First-principles data

C diffusion along the coincidence interface between Cu (111) and the (0001) face of β-Si3N4, matched at 9:1 surface cells, rotated by 0°, Si3N4 strained by -0.3% and -0.3% / r2SCAN (remark: this method missed its lab check; an idealized interface) / activation energy including any defect formation (along [-101]): 1.76 eV / activation energy including any defect formation (along [1-21]): 1.76 eV / activation energy in the easiest direction minus the bulk's: 0.60 eV / activation energy in the easiest direction minus the bulk's, plus the segregation energy: -0.54 eV